Calculations on CoCsSi₃O₈ (C2) with PBE+U yield a lattice constant a of 9.312 Å, a lattice constant b of 13.59 Å, a lattice constant c of 7.346 Å and a β of the conventional cell of 115.9 °.
Calculations on a 2D sheet of GaAl₂In₃Se₆ (+1.5% uniaxial strain along a shortest lattice vector) with LDA (remark: doubtful) yield an ionization potential of 6.23 eV.